TlSb4F13 (I-4), conduction electrons; r2SCAN+SOC; Seebeck coefficient at 300 K (doping 1e+18 per cm³): -551 μV/K; Seebeck coefficient at 300 K (doping 1e+19 per cm³): -354 μV/K; Seebeck coefficient at 300 K (doping 1e+20 per cm³): -172 μV/K; Seebeck coefficient at 300 K (doping 1e+21 per cm³): -73 μV/K
AlVO4 (aluminum vanadium oxide) (C2/m), conduction electrons; r2SCAN+SOC; Seebeck coefficient at 300 K (doping 1e+18 per cm³): -817 μV/K; Seebeck coefficient at 300 K (doping 1e+19 per cm³): -619 μV/K; Seebeck coefficient at 300 K (doping 1e+20 per cm³): -421 μV/K; Seebeck coefficient at 300 K (doping 1e+21 per cm³): -227 μV/K
PbZr3O4F6 (Fm-3m), holes; r2SCAN+SOC; Seebeck coefficient at 300 K (doping 1e+18 per cm³): 478 μV/K; Seebeck coefficient at 300 K (doping 1e+19 per cm³): 283 μV/K; Seebeck coefficient at 300 K (doping 1e+20 per cm³): 108 μV/K; Seebeck coefficient at 300 K (doping 1e+21 per cm³): 27 μV/K
Ca6Ge2O (Fm-3m), hole carriers; r2SCAN+SOC (remark: The undoped crystal's own electrons and holes change the coefficient by 10 μV/K or more up to 10¹⁹ per cm³ at 600 K and up to 10²⁰ at 900 K, and the second set's often at heavier doping and lower temperature too. Those values, of which some even have their sign reversed, hang on the gap, and on giving electrons and holes the same relaxation time. r2SCAN usually makes a gap too narrow. HSE06 gives these bands a gap of 0.79 eV); Seebeck coefficient at 300 K (doping 1e+18 per cm³): 706 μV/K; Seebeck coefficient at 300 K (doping 1e+19 per cm³): 508 μV/K; Seebeck coefficient at 300 K (doping 1e+20 per cm³): 313 μV/K; Seebeck coefficient at 300 K (doping 1e+21 per cm³): 133 μV/K